At the PBEsol level, ZrCuGa [F-43m] shows a D(E) averaged from about 0.4 eV below to about 0.4 eV above EF of 0.202 states/eV per atom.
According to r2SCAN, a neutral P vacancy (6-fold site) in MnCo6P4 [P-6m2] (33-atom cell) has a D(E) averaged from about 0.4 eV below to about 0.4 eV above EF of 0.451 states/eV per atom, a spin polarization near EF of -23.09 %, a total spin moment ms of the cell of 19.51 μB and a maximum local spin moment of 3.998 μB.
According to TASK, a lead atom occupying a phosphorus lattice site (Pb_P) (site 1 of 4) in CrSi4P4 [P1, #1] (1/16 substitution) has a D(E) averaged from about 0.4 eV below to about 0.4 eV above EF of 0.159 states/eV per atom, a total spin moment ms of the cell of 8.997 μB and a maximum local spin moment of 2.825 μB.
At the PBEsol level, TiMo6 [C2/m, #12] shows a D(E) averaged from about 0.4 eV below to about 0.4 eV above EF of 0.547 states/eV per atom.
At the OFR2 level, a cadmium atom occupying an indium lattice site (Cd_In) (4-fold site) in In5S8 [I-4m2, #119] (1/10 substitution) shows a D(E) averaged from about 0.4 eV below to about 0.4 eV above EF of 0.812 states/eV per atom.
According to HSE06, AuAg2 [Immm, #71] has a D(E) averaged from about 0.4 eV below to about 0.4 eV above EF of 0.248 states/eV per atom.
According to PBEsol, CrNbCN [P4/mmm, #123] has a D(E) averaged from about 0.4 eV below to about 0.4 eV above EF of 0.384 states/eV per atom and a maximum local spin moment of 2.147 μB.
According to r2SCAN, Y6C3Se2 [C2/m, #12] has a D(E) averaged from about 0.4 eV below to about 0.4 eV above EF of 0.368 states/eV per atom.
According to r2SCAN+SOC, a palladium atom occupying a niobium lattice site (Pd_Nb) in NbS [P3m1, #156] (1/18 substitution) has a D(E) averaged from about 0.4 eV below to about 0.4 eV above EF of 0.528 states/eV per atom.
According to r2SCAN, Y8GeAs4S3 [R-3m, #166] has a D(E) averaged from about 0.4 eV below to about 0.4 eV above EF of 0.223 states/eV per atom.
According to r2SCAN+rVV10, a neutral sulfur vacancy (V_S) (site 4 of 10) in NbTi2Mo2S10 [Cm, #8] (cell size N_atoms = 30) has a D(E) averaged from about 0.4 eV below to about 0.4 eV above EF of 0.407 states/eV per atom.
At the PBEsol level, an indium atom occupying an iridium lattice site (In_Ir) in RuIrNi2Al4 [R-3m, #166] (1/4 substitution) shows a D(E) averaged from about 0.4 eV below to about 0.4 eV above EF of 0.470 states/eV per atom.